Within evGW0 from r2SCAN, ZnAl2O4 spinel in Fd-3m is found to have a smallest direct gap from eigenvalue self-consistent GW0 of 7.61 eV.
Al$_{2}$(SeO$_{4}$)$_{3}$ (aluminum selenate) in #148 was studied in evGW0 from r2SCAN, where its smallest direct gap from eigenvalue self-consistent GW0 equals 7.73 eV.
Within evGW0 from r2SCAN, LiTa3O8 in C2/c is found to have a smallest direct gap from eigenvalue self-consistent GW0 of 5.71 eV.
Ba$_{2}$SeO$_{5}$ in #107 was studied in evGW0 from r2SCAN, where its smallest direct gap from eigenvalue self-consistent GW0 equals 5.02 eV.
Mg$_{2}$TeO$_{5}$ in #15 was studied in evGW0 from r2SCAN, where its smallest direct gap from eigenvalue self-consistent GW0 equals 6.00 eV.
Within evGW0 from r2SCAN, ordered Sc$_{0.25}$Al$_{0.75}$N in #8 is found to have a smallest direct gap from eigenvalue self-consistent GW0 of 5.76 eV.